| crystal | system | theory | remark | BDE at 0 K [eV] |
|---|---|---|---|---|
| gas-phase dissociation InCl3(OMe2) → InCl3 + Me2O | - | PBE0-D3(BJ)//ωB97X-D3(BJ) | not checked against measurements | 0.97 |
| gas-phase dissociation Hf(MeCp)2Me(OMe) → Hf(MeCp)Me(OMe) + MeCp | - | ωB97M-V//ωB97X-D3(BJ) | not checked against measurements | 4.14 |
| the gas-phase dissociation SiH2(NEt2)2 → SiH(NEt2)2 + H | - | PBE0-D3(BJ)//ωB97X-D3(BJ) | not checked against measurements | 3.72 |
| the gas-phase dissociation C5F10O → (CF3)2CFCO + CF3 | parent molecule: perfluoro(3-methyl-2-butanone) | B2GP-PLYP-D3(BJ)//ωB97X-D3(BJ) | not checked against measurements | 3.32 |
| gas-phase dissociation SnH2(NHMe2) → SnH(NHMe2) + H | - | ωB97M-V//ωB97X-D3(BJ) | not checked against measurements | 2.79 |
| the gas-phase dissociation BH2 → BH + H | - | B2GP-PLYP-D3(BJ)//ωB97X-D3(BJ) | not checked against measurements | 3.61 |
| gas-phase dissociation RuCpMe(CO) → RuCpMe + CO | - | PBE0-D3(BJ)//ωB97X-D3(BJ) | not checked against measurements | 2.08 |
| bond scission in a free CF3CO molecule to form CF3 and CO | parent molecule: trifluoroacetyl radical | ωB97M-V//ωB97X-D3(BJ) | not checked against measurements | 0.27 |
| gas-phase dissociation SnCl4(PMe3) → SnCl3(PMe3) + Cl | - | PBE0-D3(BJ)//ωB97X-D3(BJ) | not checked against measurements | 3.29 |
| the gas-phase dissociation HfCp2Me → HfCpMe + Cp | - | PBE0-D3(BJ)//ωB97X-D3(BJ) | not checked against measurements | 4.68 |
| bond scission in a free TiCl3(NH3) molecule to form TiCl3 and NH3 | - | PBE0-D3(BJ)//ωB97X-D3(BJ) | not checked against measurements | 1.27 |
| CoOF → CoF + O (gas phase) | - | CCSD(T)//ωB97X-D3(BJ) | not checked against measurements; some of this molecule's thresholds have a large triples correction; a ground state's spin is unsure | 4.74 |